DFT results

Calculations on C22H18CdN8O8 (P-1, #2) with r²SCAN+rVV10 yield an electron effective mass for density of states calculations of 6.8 m_0, an electron effective density of states (Nc) at 300 K of 4.5e+20 cm⁻³, an energy separation to the next conduction band of 0.07 eV, a mh of 13 m_0, a hole density-of-states effective mass of 12 m_0 and a valence-band effective DOS at 300 K of 1.1e+21 cm⁻³.

With DFT-r2SCAN, we obtain for ScMo4 (I4/m, #87) a Bader volume averaged over Sc sites of 10.3 Å^3 and a Bader volume averaged over Mo sites of 18.0 Å^3.

Calculations on zinc sulfate (Cmcm, #63) with DFT-r2SCAN yield a hydrostatic pressure coefficient of the energy gap of 50.1 meV/GPa, a calculated band gap volume deformation potential of -3.73 eV, a calculated aV (lowest direct gap) of -5.88 eV and a hydrostatic bulk modulus of 74.4 GPa.

With r²SCAN+rVV10, we obtain for C6H8N2O2S (P-1, #2) a C 2p orbital occupancy per atom of 2.6, a carbon 2p band centre (filled states only, valence band top at zero) of -5.28 eV, a H 1s orbital occupancy per atom of 0.7, a hydrogen 1s band centre (filled states only, valence band top at zero) of -5.14 eV, an O 2p orbital occupancy per atom of 4.6 and an oxygen 2p band centre (filled states only, valence band top at zero) of -3.53 eV.

Calculations on V2OF5 (P1, #1) with r²SCAN+U yield a hydrostatic pressure coefficient of the energy gap of 10.6 meV/GPa, a calculated band gap volume deformation potential of -0.26 eV, a calculated aV (lowest direct gap) of -0.22 eV, a volume scaling exponent of the magnetic moment of 0.03 and a hydrostatic bulk modulus of 24.6 GPa.

Calculations on Y3Pd2In2 (Cmmm, #65) with DFT-r2SCAN yield an electronic DOS at the Fermi energy of 0.49 per eV per atom.

With DFT-HSE06, we obtain for H2BOF3·H2O (P2_1/c, #14) a calculated minimum vertical gap between the valence and conduction bands of 9.64 eV and a bandgap calculated with spin–orbit coupling (SOC) of 9.58 eV.

With DFT-r2SCAN, we obtain for W2CoIr5 (Amm2) a W–Ir nearest-neighbor distance of 2.65 Å, a W–Co nearest-neighbor distance of 2.67 Å and a dNN(Ir–Ir) of 2.68 Å.

Calculations on LaNiPtAl5 (Imm2, #44) with DFT-r2SCAN yield a L* value of 80, a CIELAB a* of -3, a CIELAB yellow-blue coordinate b* of 1 and a CIELAB chroma C* of 3.

Calculations on Li2BaPaF8 (I-4) with DFT-r2SCAN yield a μ_Pa of 0.82 μB.

Calculations on Sr2Mg2Sb3 (C2/m, #12) with r²SCAN + SOC yield an Eg (r2SCAN+SOC) of 0.53 eV.

Calculations on Co5(TeO3)4Cl2 (C2/c, #15) with r²SCAN+U+rVV10 yield an E_form of -1.22 eV/atom.

Calculations on V2RuN (P6_3/mmc, #194) with DFT-r2SCAN yield a spectral extent of optical hyperbolicity of 0.00 eV and an average imaginary part of the interband relative permittivity (800–2500 nm) of 60.

Calculations on CaNiPd2Ga4 (R-3m, #166) with DFT-r2SCAN yield a bulk modulus K of 88 GPa.

Calculations on C14H12Br4Hg2N4 (P-1, #2) with r²SCAN+rVV10 yield a H 1s orbital occupancy per atom of 0.7, a hydrogen 1s band centre (filled states only, valence band top at zero) of -5.94 eV, a Br 4p orbital occupancy per atom of 5.5 and a bromine 4p band centre (filled states only, valence band top at zero) of -1.62 eV.

With DFT-r2SCAN, we obtain for YFe3Si2 (P6_3/mmc, #194) (remark: metallic, and in good metals electrons carry most of the heat) a Pugh's ratio B/G of 1.59, a vl of 6.29 km s⁻¹, a S-wave velocity VS of 3.68 km s⁻¹, a Debye-averaged speed of sound of 4.08 km s⁻¹, a Debye temperature θD of 493 K and a κL,min of 1.2 W/(m·K).